Simulation summary

Within DFT (r2SCAN), Zr2TiCo3Cu6 (space group Fmmm) is found to have a longest distance from Ti to its first shell of neighbours of 2.697 Å.
TiNb$_4$ (space group C2/m, No. 12) (under uniaxial strain of -0.8% in the [100] direction) was studied in DFT (r2SCAN), where its longest distance from Ti to its first shell of neighbours equals 3.268 Å and its mean transverse strain equals 0.283 %.
Within DFT (r2SCAN), TaTiW$_4$ (space group C2/m, No. 12) (under uniaxial strain of +0.8% in the [010] direction) is found to have a longest distance from Ti to its first shell of neighbours of 2.799 Å and a mean transverse strain of -0.246 %.
Within DFT (r2SCAN), Ta3W3Ti2 (space group Immm) (at 16 GPa) is found to have a longest distance from Ti to its first shell of neighbours of 3.215 Å and a change in volume of -6.579 %.